We ran r²SCAN on monoclinic Ag$_3$CdF$_6$ in P2$_1$/c, monoclinic and found that its magnetic moment is 0.00 Bohr magnetons per atom.

When LaCuMgFeO6 in Pc is calculated with r2SCAN+U, the magnetic moment is 0.00 Bohr magnetons per atom.

When Na2MnP2O7 in P-1 is calculated with r2SCAN+U, the magnetic moment is 0.00 Bohr magnetons per atom.

When monoclinic La$_2$GaSn in P2$_1$/m, monoclinic is calculated with r²SCAN, the magnetic moment is 0.25 Bohr magnetons per atom.

When triclinic RbUI$_2$Br$_8$ in P$\bar{1}$, triclinic is calculated with r2SCAN+rVV10, the magnetic moment is 0.00 Bohr magnetons per atom.

We ran r²SCAN on hexagonal Gd$_5$Pb$_3$ in P6$_3$/mcm, hexagonal and found that its magnetic moment is 4.76 Bohr magnetons per atom.

When tetragonal Ti$_6$FeZn in I4/mmm, tetragonal is calculated with r²SCAN, the magnetic moment is 0.07 Bohr magnetons per atom.

Experimentally, NpFe4P12 (Im-3) has a saturation moment per atom of 0.0794 μB (filled skutterudite, single crystal, along [100], 5 K, easy axis, below 1 T). We ran r²SCAN on filled skutterudite NpFe$_4$P$_{12}$ and found that its magnetic moment is 0.18 Bohr magnetons per atom.

When HfMn4Pt15 in P4/mmm is calculated with r²SCAN, the magnetic moment is 0.93 Bohr magnetons per atom.

We ran r2SCAN+rVV10 on tetragonal BaUP$_2$S$_8$ in P4$_2$/mbc, tetragonal and found that its magnetic moment is 0.17 Bohr magnetons per atom.

We ran r²SCAN on Ag2PdCr2S6 in C2/m and found that its magnetic moment is 0.00 Bohr magnetons per atom.

We ran r2SCAN+rVV10 on triclinic FeIn$_2$TeSe$_3$ in P1, triclinic and found that its magnetic moment is 0.00 Bohr magnetons per atom.

We ran r2SCAN+rVV10 on hexagonal La$_6$ZnBi$_2$ in P$\bar{6}$2m, hexagonal and found that its magnetic moment is 0.65 Bohr magnetons per atom.

When Ba2CuZnO2Se2 in P3m1 is calculated with r²SCAN, the magnetic moment is 0.10 Bohr magnetons per atom.

When Co7Pd in P-6m2 is calculated with r²SCAN, the magnetic moment is 1.64 Bohr magnetons per atom.

We ran r²SCAN on tetragonal CoRhGe in P4/nmm, tetragonal and found that its magnetic moment is 0.57 Bohr magnetons per atom.

When Sc5CBi2Sb in P4/mmm is calculated with r²SCAN, the magnetic moment is 0.14 Bohr magnetons per atom.

Measurements on YNi3 (R-3m) find a saturation moment per atom of 0.04 μB. We ran r²SCAN on rhombohedral YNi$_3$ in R$\bar{3}$m, rhombohedral and found that its magnetic moment is 0.17 Bohr magnetons per atom.

When monoclinic Cs$_3$Rb$_2$IrO$_6$ in C2/m, monoclinic is calculated with r²SCAN, the magnetic moment is 0.17 Bohr magnetons per atom.

When hexagonal Ti$_6$In$_2$Si in P$\bar{6}$2m, hexagonal is calculated with r²SCAN, the magnetic moment is 0.00 Bohr magnetons per atom.

When orthorhombic Ni$_{14}$ZnGa in Amm2, orthorhombic is calculated with r²SCAN, the magnetic moment is 0.53 Bohr magnetons per atom.

When tetragonal Sc$_8$Sn in I4/mmm, tetragonal is calculated with r²SCAN, the magnetic moment is 0.00 Bohr magnetons per atom.

We ran r2SCAN+U on rhombohedral NaTl$_2$PuI$_6$ in R3, rhombohedral and found that its magnetic moment is 0.50 Bohr magnetons per atom.

When La2FeAl4Ge2 in I4/mmm is calculated with r²SCAN, the magnetic moment is 0.06 Bohr magnetons per atom.